First-principles data

Q: What does optB86b-vdW on r2SCAN geometries give for La migration by the vacancy mechanism in Pd2Si (P-62m) (on Pd's site, paired with a vacancy of Pd) (remark: not checked against measurements; the host rearranges differently round the pair and the lone vacancy)?
A: The solute-vacancy binding energy (positive if they attract) is 0.65 eV.

Task: estimate the LAK on r2SCAN geometries result for BAs (F-43m) with S on 6.25% of the As sites (2.3×10²¹ cm⁻³) (periodic array of neutral dopants, at the undoped r2SCAN lattice, no spin-orbit coupling) (remark: the same calculation in HSE06 missed its lab check).
Answer: calculated change in the band gap on doping (between the host-like band edges) -0.007 eV